DFT results

compound & space group & system & method & remark & result \\
\hline
polar orthorhombic (Pca21) ZrO2 with Gd on 6.25% of the cation sites, Ge on 3.12% of the cation sites and compensating vacancies on 1.56% of the O sites & - & stress-free, one quasi-random Zr29Gd2GeO63 cell, uniform polarization reversal with the polar and spacer layers swapping roles & DFT-LDA & not checked against measurements & switching barrier 31.2 meV per formula unit; energy of the reversed state relative to the start, with the dopants left in place 24.4 meV per formula unit; spontaneous polarization (half the charge switched along c) 47.4 μC/cm² \\
V_O + S near the interface of a-SiO₂ on a-InGaZnO₄ (model 2) & - & within non-crystalline InGaZnO₄, 1.3 Å from interface no. 2 & r2SCAN meta-GGA & one site in one model; the glass itself may hold the carrier; includes a wider rearrangement of the stack; an unsure charge correction; its depth differs with its charge; the same calculation in HSE06 missed its lab check & transition level above valence band of amorphous InGaZnO4 (+4/+2) 0.92 eV \\
rutile titanium dioxide & P4₂/mnm & Ag_Ti defect, total spin moment of 1 μB in the -2 charge state and 0 μB in the -3 charge state & DD-r2SCAN + one-dimensional multiphonon theory with HSE06 coupling & depends on the cell's size; such values missed their lab check badly, and real capture can be far faster & direct multiphonon capture cross-section at 300 K (electron capture at charge -2) 1.6e-17 cm² \\
Cu/1H-WS₂ free-standing monolayer with a four-S vacancy cluster made of two adjacent empty columns (one Cu atom) & - & - & rev-vdW-DF2 on r2SCAN+rVV10 geometries & the same calculation in r2SCAN+rVV10 missed its lab check; a lower state that displaces an atom of the sheet isn't counted & binding energy (at its deepest site, against the free atom, positive if bound) 2.96 eV; energy relative to an adatom on the pristine sheet (at its deepest site) -1.85 eV \\
CCHCHCHCCHCHC(ads) on Rh(111) & - & - & RPBE//rev-vdW-DF2 & the same calculation in rev-vdW-DF2 missed its lab check & formation energy (against CH4(g) and H2(g)) 10.43 eV \\
C (carbon) & Fd3̄m & pure shear stress on the (111) plane in the [1̄1̄2] direction & r2SCAN meta-GGA & - & true shear stress (at 1.4% shear strain) 7.43 GPa; true shear stress (at 3.5% shear strain) 18.9 GPa; true shear stress (at 7% shear strain) 38.5 GPa; true shear stress (at 10.5% shear strain) 58.4 GPa; true shear stress (at 14% shear strain) 78.4 GPa; true shear stress (at 17.5% shear strain) 97.5 GPa \\
gaseous InMe2(iPr-amd) & - & iPr-amd: N,N'-diisopropylacetamidinato & PBE0-D3(BJ) & - & In-C distance (centre to ligand) 2.155 Å; shortest In-N distance (centre to ligand) 2.225 Å; longest In-N distance (centre to ligand) 2.228 Å; intrinsic atomic orbital charge on the central In 0.97 e; Bader charge on the central In 1.40 e \\
HfZrO₄ (HZO) & P1̄ & Mgᵢ defect, ordered phase of the alloy & r2SCAN meta-GGA & the guest may have taken a host atom's site; this charge state isn't settled & Bader charge of the Mg atom (defect charge -2) 1.74 e \\
TaCl₅ adsorbed on a clean amorphous InGaZnO₄ surface & - & molecular adsorption, coverage 0.86 nm⁻² & r2SCAN+rVV10 & not checked against measurements; partly dissociated, with a bond stretched by over 18%; one small patch, and a learned potential made the glass; a bond of the surface opens & adsorption energy (negative if bound) -3.64 eV \\
clean stepped Si(001)-2×1 with rebonded SB steps & - & reaction C2H4(g) → C2H4* (addition to dangling bonds; one C atom bonds to each site) at two neighbouring rebonded atoms at a step's foot (bare Si and bare Si), slab model with a 4.73 nm² lateral cell & r2SCAN+rVV10 & not checked against measurements; the steps were kept buckled, though a level form with spins is lower in some methods & adsorption energy before reaction (negative if bound) -0.85 eV \\
gaseous HC3N⁺ & - & doublet, cation of: cyanoacetylene & ωB97X-D3(BJ) & - & C-H bond length 1.080 Å; shortest C-C bond length 1.232 Å; longest C-C bond length 1.342 Å; C-N bond length 1.176 Å \\
amorphous Si₃N₄, surface groups: 4.3 NH₂/nm² + 4.3 NH/nm² & - & reaction Mo(cht)(CO)3 → Mo(cht)(CO)2* + CO (Mo(cht)(CO)3 = tricarbonyl(cycloheptatriene)molybdenum) at a full inhibitor layer of acetic acid (bound by AcOH + NH2* → C2H3O2* + NH3; 4.3 per nm²), less one molecule per cell,, 1.16 nm² supercell, gas pressure 10 Pa & transition-state theory on HSE06-D3(BJ)//r2SCAN+rVV10 & not checked against measurements; its edge-sharing tetrahedra may be unusually reactive; one patch of a glass that a learned potential made; the slab has a lower form; with estimated vibrations & log10 of the net rate per site in s⁻¹, ignoring competing reactions (150 °C) -12.5; log10 of the net rate per site in s⁻¹, ignoring competing reactions (250 °C) -10.4; log10 of the net rate per site in s⁻¹, ignoring competing reactions (350 °C) -8.9 \\
isolated system of one neutral rubidium atom and one neutral tungsten atom & - & lowest-energy state found, zero impact parameter, as a function of c.m. collision energy & scalar-relativistic MP2 & not checked against measurements & distance of closest approach (at 300 eV) 0.937 Å; distance of closest approach (at 1000 eV) 0.691 Å \\
freestanding corundum-type Al₂O₃ (α phase, R3̄c) nanosheet with (101̄0) faces and a thickness of 13 cation layers & - & clean slab, indexed to a 4.8 × 4.8 × 13.0 Å bulk cell & r2SCAN+rVV10 & not checked against measurements & mean cation Bader charge in cation layer 7 (counted from the surface, mean of both faces) 2.52 e \\
amorphous HfO₂ with 6.7 OH/nm² & - & reaction Hf(NEtMe)4 → HfC12H32N4(H)* (in which the surface's O-H bond parts, with what it took from the surface in brackets; Hf(NEtMe)4 = tetrakis(ethylmethylamido)hafnium) at a full inhibitor layer of acetic acid (bound by AcOH + OH* → C2H3O2* + H2O; 6.7 per nm²), less one molecule per cell,, 1.19 nm² of surface per supercell & optB88-vdW//r2SCAN+rVV10 & not checked against measurements; crowded by its periodic images; one patch of a glass that a learned potential made & activation barrier (from the adsorbed state) 0.87 eV \\
α-cristobalite SiO2(101) with 2.4 OSiMe3 and 2.4 OH per nm² & - & C atom (in C4H8O; bonded to 3 H and C) of reacted butanal (turned into C5H11O (with CH3 from the slab, on Si)), coverage 0.61 per nm² & r2SCAN+rVV10 & one of several forms of this termination; other products may be lower & bond length C-H 1.09 Å; bond length C-C 1.52 Å; height above the adsorbate-free surface's top heavy atom 3.3 Å \\
h-boron nitride & P6₃/mmc & Hᵢ–Hᵢ pair, at the measured lattice, charge +1, spin 1/2, about Cs symmetry, nucleus: N with 3 B at 1.44 to 1.46 Å, 2.16 Å from the atom with the most spin, mean of 2 alike & r2SCAN on HSE06 geometries & this charge is never the stable one; in a test radical the isotropic part was over 25% off the all-electron value & isotropic ¹⁴N hyperfine coupling a 14.6 MHz; axial ¹⁴N hyperfine coupling b (A∥ = a + 2b) 8.13 MHz \\
PbI₃ + I channel of gas-phase PbI₄ dissociation & - & - & r2SCAN-D4//ωB97X-D3(BJ) & not checked against measurements & bond dissociation energy at 0 K 1.44 eV \\
gaseous GaF2I⁺ & - & doublet, cation of: difluoroiodogallium & ωB97X-D3(BJ) & - & harmonic wavenumber (mode 1 of 6 in ascending order) 71 cm-1; harmonic wavenumber (mode 2 of 6 in ascending order) 149 cm-1; harmonic wavenumber (mode 3 of 6 in ascending order) 156 cm-1; harmonic wavenumber (mode 4 of 6 in ascending order) 217 cm-1; harmonic wavenumber (mode 5 of 6 in ascending order) 710 cm-1; harmonic wavenumber (mode 6 of 6 in ascending order) 833 cm-1 \\
wurtzite-type AlN with neodymium substituted on 16.7% of the cation sites & - & cell and ions relaxed to zero stress, single Al₄₀Nd₈N₄₈ SQS cell & r2SCAN+rVV10 & - & mean Born effective charge of Al (perpendicular to c) 2.60 e; mean Born effective charge of Al (along c) 2.72 e; mean Born effective charge of Nd (perpendicular to c) 3.47 e; mean Born effective charge of Nd (along c) 3.63 e; mean Born effective charge of N (perpendicular to c) -2.75 e; mean Born effective charge of N (along c) -2.87 e \\
uncovered W(100) substrate & - & one impact of a neutral 15 eV He atom, incidence along the surface normal, impact parameters of 1.21 Å and 1.58 Å with respect to two first-layer W atoms, surface temperature 0 K, depth counted downward from the top host atom & r2SCAN molecular dynamics & one trajectory, not a mean & depth of the projectile (at 0.5 fs) -3.27 Å; depth of the projectile (at 2.9 fs) -2.62 Å; depth of the projectile (at 5.4 fs) -1.97 Å; depth of the projectile (at 7.8 fs) -1.32 Å; depth of the projectile (at 10.5 fs) -0.68 Å; depth of the projectile (at 14 fs) -0.10 Å \\
bare (0001) face of ruthenium & - & TiBr4 adsorbed, 1.01 nm² of surface per supercell & transition-state theory on r2SCAN+rVV10 & the adsorbed molecule has a nearly broken bond & Arrhenius activation energy of molecular desorption (250 °C) 4.35 eV; log10 of the prefactor of molecular desorption in s⁻¹ (250 °C) 17.2; log10 of the rate constant of molecular desorption in s⁻¹ (150 °C) -34.6; log10 of the rate constant of molecular desorption in s⁻¹ (250 °C) -24.7; log10 of the rate constant of molecular desorption in s⁻¹ (350 °C) -18.0; log10 of the rate constant of molecular desorption in s⁻¹ (450 °C) -13.2 \\
one Al atom on an unsupported 1H-MoS₂ monolayer in which a single Mo is replaced with Re & - & - & rev-vdW-DF2 on r2SCAN+rVV10 geometries & not checked against measurements & barrier to pass through the sheet from where it lands 2.95 eV \\
hydrogen-covered germanium (110) surface & - & reaction SiH2Cl2(g) + H* → SiHCl2* + H2(g) (exchange with a surface group; the two bonds swap partners) at a surface Ge atom, slab model with a 1.36 nm² lateral cell & transition-state theory on ωB97M-V//r2SCAN+rVV10 with a CCSD(T) cluster correction & not checked against measurements & log10 of the rate of crossing the barrier in s⁻¹ (from the gas at 1 Torr, per free site, 300 °C) -18.4; log10 of the rate of crossing the barrier in s⁻¹ (from the gas at 1 Torr, per free site, 400 °C) -15.4; log10 of the rate of crossing the barrier in s⁻¹ (from the gas at 1 Torr, per free site, 500 °C) -13.1; log10 of the rate constant of crossing the barrier in s⁻¹ (from the adsorbed state, 300 °C) -9.6; log10 of the rate constant of crossing the barrier in s⁻¹ (from the adsorbed state, 400 °C) -6.4; log10 of the rate constant of crossing the barrier in s⁻¹ (from the adsorbed state, 500 °C) -4.0 \\